Computed values

polar orthorhombic (Pca21) ZrO2 with Y on 6.25% of the cation sites and compensating vacancies on 1.56% of the O sites, ε_biax = +1%, (001) film, one Zr30Y2O63 SQS, monodomain, axes: 1 long, 3 along P (P = 0 in fluorite) by PBEsol (remark: not checked against measurements) → elastic constant C11 304 GPa, elastic constant C22 352 GPa, elastic constant C33 342 GPa, elastic constant C23 115 GPa, elastic constant C13 97 GPa, elastic constant C12 114 GPa
H* + TiBr4* → HBr* + TiBr3* on Si-terminated C54-structured TiSi2(111) by RPBE//rev-vdW-DF2 (remark: this method puts whole depositions too far uphill) → reaction energy (each species adsorbed separately) 0.74 eV
amorphous InGaZnO4 bearing 6.9 OH groups per square nanometer, surface Ga atom (bonded to 3 O, and to O of the adsorbate; 1.1 Å below the adsorbate-free surface's top heavy atom) beside the adsorbed product of the step O-GaEt2* + H2O → O-GaEt(OH)* + C2H6 (earlier: GaEt3 binds at O-H and loses Et as C2H6), areal coverage of 0.86 per square nanometer by r2SCAN on r2SCAN+rVV10 geometries (remark: one small patch, and a learned potential made the glass; the surface is metastable, as it has a lower form; the product may have lower forms) → Bader charge of Ga (ground state) 1.91 e, Bader charge of Ga (with the core hole, counting its charge) 2.31 e
an O dangling bond (backed by one Si) near the interface of SiO2 on the polar faces of 4H-SiC, 3.3 Å into the amorphous SiO2 from interface 1, the Si face, (0001), of 4H-SiC against SiO2 by r2SCAN (remark: one site in one model; the same calculation in HSE06 missed its lab check) → transition level above valence band of 4H-SiC (0/-1) 0.59 eV
GaN, Na incorporated on the Ga sublattice (Na_Ga), total magnetization (μB): 3 for q = +1, 2 for q = 0 by r2SCAN (remark: the spin is unsure; such values missed their lab check) → emission width at 0 K (electron capture at charge +1) 0.29 eV
4H-SiC, S incorporated on the C sublattice (S_C), ground-state structure at each charge state q by HSE06 (remark: not checked against measurements) → transition level above valence band (+1/0) 2.73 eV, pressure coefficient of the transition level's height above the valence band (+1/0) 6 meV/GPa, pressure coefficient of the transition level's depth below the conduction band (+1/0) -4 meV/GPa [expt.: SiC (4H, P63mc): defect level below the conduction band = 410 meV (for S, donor, deeper level, assigned to cubic site, Hall effect)]
pyridine adsorbed on TiN(111), with a full layer of O in the places of the next N, and H on one O in three, molecular adsorption, coverage 1.08 nm⁻² by r2SCAN+rVV10 (remark: not checked against measurements; an idealized termination) → adsorption energy (negative if bound) -0.82 eV
Ru single atom on pristine 1T-phase PtS2 monolayer, free-standing, adatom at its adsorption site, supercell with 48 sheet atoms by r2SCAN+rVV10 → highest filled level relative to the vacuum (on the atom's side) -5.41 eV, lowest empty level relative to the vacuum (on the atom's side) -4.78 eV
OsAl (space group Pm-3m), r2SCAN structure by r2SCAN + Boltzmann transport with a constant relaxation time (remark: this method missed its lab check on Hall coefficients for a constant mean free path) → ordinary weak-field Hall coefficient at 295 K (negative if electron-like) 1.53 ×10⁻¹⁰ m³/C
Pca2₁ ZrO2 with 3.12% Sc on cation sites and 1.56% Cl on anion sites, zero external stress, random alloy modelled by one Zr31ScO63Cl SQS by HSE06 → mean static permittivity (at fixed strain) 25.2, static permittivity along the long axis a (at fixed strain) 21.4, static permittivity along b (at fixed strain) 26.9, static permittivity along the polar axis c (at fixed strain) 27.5
neutral loss of CF3 on electron ionization of gaseous AsH2(CF3) (products: AsH2⁺ + CF3 + 2 e⁻) by r2SCAN-D4//ωB97X-D3(BJ) (remark: not checked against measurements) → thermochemical threshold energy at 0 K 12.19 eV
gaseous VI2⁻, quintet, anion of: vanadium diiodide by ωB97X-D3(BJ) → zero-point energy 0.031 eV
the gas-phase ion-pair formation e⁻ + IrHCl2 → IrCl2⁺ + H⁻ + e⁻ by B2GP-PLYP-D3(BJ)//ωB97X-D3(BJ) (remark: not checked against measurements) → thermochemical threshold energy at 0 K 12.06 eV
silicon-rich amorphous SiN:H network in which H makes up 13% of the atoms (Si52N56H16 cell), reaction Si-N + H2 → Si-H + H-N of one molecule with one Si-N bond, at one 1.85 Å bond picked for a low transition state, with the attacked Si bonded to 4 N, and the leaving N to 3 Si at angles of 110° and 131° to the bond, before the molecule comes by r2SCAN+rVV10 (remark: the glass is a bond-switching model) → Bader charge of the attacked Si 3.03 e, Bader charge of the leaving N -2.25 e
(Al + Ta)-doped rutile TiO2 (8-f.u. cell, Ti sites substituted with 1 Al and 1 Ta), IrO2-clamped (101) epitaxial film, most stable arrangement identified, space group P1, ideal rutile axis convention, fixed-strain monodomain values at 0 K by PBEsol (remark: the same calculation in r2SCAN+rVV10 missed its lab check; for one orientation of the dopants; r2SCAN+rVV10 missed a lab check of how strain shifts anatase's soft mode; undoped rutile TiO2 comes out much too soft) → polarization induced by 1 MV/cm (normal to the film, in the softer sense) 11.83 μC/cm², energy density stored at 1 MV/cm (normal to the film, in the softer sense) 5.89 J/cm³
amorphous-phase Ga2O3, O atom (bonded to 3 Ga; 2.77 Å from the defect) at interstitial H (charge -1; as H on metal; nearest metals Ga at 1.5 Å, Ga at 3.0 Å, Ga at 3.1 Å, Ga at 3.1 Å and Ga at 3.2 Å) by HSE06 on r2SCAN geometries (remark: such values missed their lab check; a learned potential made the glass; usually not the lowest form at this charge) → quadrupole coupling C_Q of ¹⁷O 4.87 MHz
the reaction RuH(PF2)2(PF3)* → Ru(PF2)2(PF3)* + H* on Ru(0001) by harmonic transition-state theory on RPBE//rev-vdW-DF2 → log10 of the forward rate constant in s⁻¹ (200 °C) 11.1, log10 of the forward rate constant in s⁻¹ (300 °C) 11.4, log10 of the forward rate constant in s⁻¹ (400 °C) 11.7
interstitial O in amorphous In-Ga-Zn-O with an In:Ga:Zn atomic ratio of 2:3:1, site-averaged value by DD-PBE0 (remark: a learned potential made the glass; not checked against measurements, and a related check on crystals missed) → transition level below conduction band (0/-2) 1.54 eV, transition level above valence band (0/-2) 2.15 eV
oxygen interstitial defect in a-In-Ga-O, In/Ga = 1/2, charge 0, as a peroxide ion, with O bonded to Ga at 1.93 Å, In at 2.58 Å, and O bonded to In at 2.09 Å, In at 2.22 Å by r2SCAN (remark: a learned potential made the glass) → O-O bond length 1.483 Å, highest harmonic wavenumber of the defect's atoms, with the host held 875 cm-1, mean Bader charge of that O -0.71 e
the gas-phase ligand exchange Ir(CH2CHCH2)(CO)3 + AlH3 → IrH(CO)3 + AlH2(CH2CHCH2) by transition-state theory with Eckart tunneling on ωB97M-V//ωB97X-D3(BJ) (remark: not checked against measurements) → log10 of the rate constant in cm³ molecule⁻¹ s⁻¹ (100 °C, high-pressure limit) -14.7, log10 of the rate constant in cm³ molecule⁻¹ s⁻¹ (200 °C, high-pressure limit) -14.4, log10 of the rate constant in cm³ molecule⁻¹ s⁻¹ (300 °C, high-pressure limit) -14.1, log10 of the rate constant in cm³ molecule⁻¹ s⁻¹ (400 °C, high-pressure limit) -13.9
gas-phase negative ion formation via e⁻ + MoCl2(CO)2 → MoCl(CO)2 + Cl⁻ by r2SCAN-D4//ωB97X-D3(BJ) (remark: not checked against measurements; a ground state's spin is unsure) → thermochemical threshold energy at 0 K 0.63 eV
third transition state for cleavage of the Si–O bond in the SiO2 cluster model Si(OSiH3)3-OH by HF2⁻ in aqueous solution, 3 further explicit waters, etchant at 1 mol/L, associative path; at this point: Si-O breaks by B3LYP-D4/C-PCM → Si-O distance (bond to the leaving group) 2.297 Å, magnitude of the imaginary frequency 139 cm-1
threefold-coordinated Ga atom with one dangling bond and three N neighbours, near the interface between Si3N4 and the polar faces of Al0.25Ga0.75N, Al0.25Ga0.75N side of interface 1 with Si3N4 (Al0.25Ga0.75N(0001), metal polarity), distance 0.6 Å by HISS (remark: one site in one model; the defect moves or rebonds away from this site; the same calculation in HSE06 failed its lab check on Si and SiC) → transition level above valence band of Al0.25Ga0.75N (+1/-1) 3.15 eV
a-InGaZnO (In:Ga:Zn = 2:1:2), In atom (neighbours O at 2.03, 2.04, 2.07 and 2.08 Å; nearest metal Ga at 3.01 Å; 2.4 Å from the defect) at an O vacancy (charge +2; the missing O was bonded to 2 In and 1 Zn; nearest metals In at 2.3 Å, In at 2.4 Å, Zn at 2.8 Å, In at 2.8 Å and In at 3.1 Å) by HSE06 on r2SCAN geometries (remark: such values missed their lab check, which had only other elements; a learned potential made the glass) → quadrupole coupling C_Q of ¹¹⁵In -243 MHz, field-gradient asymmetry η 0.49